Computed values

When tetragonal NiPd₅(101) (#123) (7.9 Å thick layer) is calculated with hybrid DFT (HSE06), the density of states within about 0.2 eV of the Fermi level is 0.394 states/eV per atom, the spin polarisation near the Fermi level is -48.82 % and the largest spin moment on one atom is 1.485 μB.
When monoclinic Y₆C₂PS₃(010) (#12) (5.6 Å thick layer) is calculated with HSE12, the density of states within about 0.2 eV of the Fermi level is 0.171 states/eV per atom.
When tetragonal In₄RhIr₃(100) (#139) (11.4 Å thick layer) is calculated with DFT-PBEsol, the density of states within about 0.2 eV of the Fermi level is 0.438 states/eV per atom.
We ran hybrid DFT (HSE06) on orthorhombic AlZn₂CaSi (#44) and found that its density of states within about 0.2 eV of the Fermi level is 0.173 states/eV per atom.
We ran DFT (r2SCAN) on monoclinic AuIrTi(100) (#12) (8.7 Å thick layer) and found that its density of states within about 0.2 eV of the Fermi level is 0.906 states/eV per atom.
We ran DFT-PBEsol on tetragonal CuAg(100) (#129) (4.3 Å thick layer) and found that its density of states within about 0.2 eV of the Fermi level is 0.258 states/eV per atom.
When a (110) film of Sr2Ni3 (about 9 Å thick, with Ba for the outermost Sr) is calculated with DFT-PBEsol, the density of states within about 0.2 eV of the Fermi level is 0.955 states/eV per atom.
When tetragonal InZn₂Hf₃ (#123) is calculated with hybrid DFT (HSE06), the density of states within about 0.2 eV of the Fermi level is 0.610 states/eV per atom.
We ran DFT (r2SCAN) on monoclinic VNb₅(110) (#12) (6.1 Å thick layer) and found that its density of states within about 0.2 eV of the Fermi level is 1.238 states/eV per atom.
We ran BEEF-vdW on monoclinic PtV₃N (#12) and found that its density of states within about 0.2 eV of the Fermi level is 0.872 states/eV per atom.
We ran hybrid DFT (HSE06) on the (111) surface of In3Sn (Pm-3m) (10.8 Å film) (remark: doubtful) and found that its density of states within about 0.2 eV of the Fermi level is 0.455 states/eV per atom.
We ran DFT (r2SCAN) on monoclinic Ta₂PdTe₆ (#12) and found that its density of states within about 0.2 eV of the Fermi level is 0.245 states/eV per atom.
We ran rev-vdW-DF2 on trigonal Hf₆CN₂ (#162) and found that its density of states within about 0.2 eV of the Fermi level is 0.856 states/eV per atom.
We ran r2SCAN+SOC on tetragonal CuAuPtTi(100) (#119) (9.7 Å thick layer) and found that its density of states within about 0.2 eV of the Fermi level is 0.689 states/eV per atom.
We ran DFT (r2SCAN) on the (100) surface of ZrTiZnGa (I-4m2) (8.3 Å film) and found that its density of states within about 0.2 eV of the Fermi level is 0.992 states/eV per atom.
When tetragonal Sn₄S₅ (#87) is calculated with vdW-DF3-opt1, the density of states within about 0.2 eV of the Fermi level is 0.413 states/eV per atom.
When the (11-20) surface of Ni2Cu4Al (R3m) (5.1 Å film) is calculated with DFT (r2SCAN), the density of states within about 0.2 eV of the Fermi level is 0.588 states/eV per atom, the spin polarisation near the Fermi level is -26.14 % and the largest spin moment on one atom is 0.819 μB.
We ran DFT-PBEsol on hexagonal Sn₃Ni₂RhSc₃ (#189) and found that its density of states within about 0.2 eV of the Fermi level is 0.399 states/eV per atom, its shear modulus (Hill average) is 50.65 GPa, its Young's modulus (Hill average) is 133.2 GPa, its elastic constant C11 is 203.4 GPa, its elastic constant C12 is 87.64 GPa and its elastic constant C13 is 104.7 GPa.
When tetragonal W₅As₄(110) (#87) (6.8 Å thick layer) is calculated with HISS, the density of states within about 0.2 eV of the Fermi level is 0.388 states/eV per atom.
When a (111) surface slab of Co₆Hf₂B (~9 Å thick, indexed on the ordered crystal's axes, outermost Co replaced by Ir) is calculated with vdW-DF-cx, the density of states within about 0.2 eV of the Fermi level is 0.888 states/eV per atom, the spin polarisation near the Fermi level is 11.05 % and the largest spin moment on one atom is 0.186 μB.
When the (010) surface of TiNi2CuAl2 (Amm2) (8.5 Å film) is calculated with DFT (r2SCAN), the density of states within about 0.2 eV of the Fermi level is 0.601 states/eV per atom.
We ran r2SCAN+D3(BJ) on tetragonal Al₂Ru₃Ti (#123) and found that its density of states within about 0.2 eV of the Fermi level is 0.637 states/eV per atom.
We ran HSE12s on the (100) surface of MgNiSn2 (Cmmm) (9.2 Å film) (remark: doubtful) and found that its density of states within about 0.2 eV of the Fermi level is 0.443 states/eV per atom.
When the (010) surface of TiNbRu3Al (Amm2) (4.3 Å film) is calculated with vdW-DF-cx, the density of states within about 0.2 eV of the Fermi level is 0.702 states/eV per atom.